First-principles data

Within DFT-r2SCAN, Mn2CoAl (space group F-43m, cubic) (ε_biax = +1.5% in the (110) plane) is found to have a largest single-site spin moment (m_max) of 3.634 Bohr magnetons, a strain energy per atom of 5.194 meV/atom and an average in-plane stress (tensile positive) of 4.239 GPa. Within DFT-r2SCAN, thortveitite-type Cu2As2O7 (ε_[001] = -0.8%, uniaxial) is found to have a largest single-site spin moment (m_max) of 0.706 Bohr magnetons, a strain energy per atom of 0.233 meV/atom and a uniaxial stress (+ tensile, − compressive) of -0.609 GPa. UO2Br (space group Cmcm, orthorhombic) (ε_[100] = +2.4%, uniaxial) was studied in r²SCAN+D3(BJ), where its largest single-site spin moment (m_max) equals 0.887 Bohr magnetons, its strain energy per atom equals 13.00 meV/atom and its uniaxial stress (+ tensile, − compressive) equals 8.115 GPa. Measurements on La2MnNiO6 (double perovskite) find an ordered moment of 3 μB (ceramic, for Mn, neutron diffraction). rhombohedral La2MnNiO6 (space group R-3) was studied in MS-B86bl, where its largest single-site spin moment (m_max) equals 2.918 Bohr magnetons.